## aqueous Si(CH3)2-O in the ring Si(CH3)2O(SiH2O), before any attack on the bond shown by the dash
B3LYP-D4/C-PCM results
Si-O distance (bond to the leaving group): 1.710 Å

## fourth intermediate in the aqueous cleavage of the Si-O bond of Si(OH)F2-OSiH3 (a cluster model of SiO2) by F⁻, 4 further explicit waters, etchant at 1 mol/L, associative path; at this point: adduct
B3LYP-D4/C-PCM results
Si-O distance (bond to the leaving group): 2.024 Å

## third transition state in the aqueous cleavage of the Si-O bond of Si(OH)3-OH by water (helped by H2SO4), 3 further explicit waters, etchant at 1 mol/L, its parts already together, associative path; at this point: Si-O breaks
B3LYP-D4/C-PCM results
Si-O distance (bond to the leaving group): 2.252 Å
magnitude of the imaginary frequency: 174 cm-1

## third intermediate in the aqueous cleavage of the Si-O bond of Si(OH)F2-OSiH3 (a cluster model of SiO2) by F⁻, 4 further explicit waters, etchant at 1 mol/L, associative path; at this point: adduct
B3LYP-D4/C-PCM results
Si-O distance (bond to the leaving group): 1.813 Å

## second transition state in the aqueous cleavage of the Si-O bond of SiF3-OHf(OH)3 (a cluster model of a silicate of Hf) by water (helped by H3PO4), 3 further explicit waters, etchant at 1 mol/L, associative path; at this point: H transfer
B3LYP-D4/C-PCM results
Si-O distance (bond to the leaving group): 1.664 Å
magnitude of the imaginary frequency: 686 cm-1

## intermediate of the gas-phase ligand exchange Co(acac)2 + SiCl4 → Co(acac)Cl + SiCl3OC(CH3)(CHC(CH3)(O)), quartet, with both the old and the new bonds; acac: acetylacetonate
ωB97X-D3(BJ) results
Si-O distance (bond that the reaction forms): 1.69 Å
Si-O Mayer bond order (bond that the reaction forms): 0.94

## the first transition state in the aqueous cleavage of the Si-O bond of Si(OH)3-OGe(OH)3 (a cluster model of SiGe's oxide) by HO2⁻ (keeping its O-O bond), 3 further explicit waters, etchant at 1 mol/L, associative path; at this point: Si-O forms
B3LYP-D4/C-PCM results
Si-O distance (bond to the leaving group): 1.639 Å
magnitude of the imaginary frequency: 156 cm-1
Si-O distance (forming bond): 2.383 Å
angle between the forming bond and the bond to the leaving group: 83 degrees

## second intermediate in the aqueous cleavage of the Si-O bond of SiF3-OGa(OH)2(H2O) (a cluster model of a silicate of Ga) by OH⁻, 3 further explicit waters, etchant at 1 mol/L, associative path; at this point: adduct
B3LYP-D4/C-PCM results
Si-O distance (bond to the leaving group): 1.623 Å